Compound, Space group, Method, Result
Cs2NaCeBr6, "Fm-3m, no. 225", r²SCAN+U, highest NQR line (Br) 20.6 MHz
Ba2TiPoO6, Fm-3m, r²SCAN, highest NQR line (O) 0.865 MHz
MnFe3Co4, "Im-3m, no. 229", r²SCAN, highest NQR line (Co) 3.09 MHz
ThFe4As12, "Im-3, no. 204", r²SCAN, highest NQR line (As) 56.9 MHz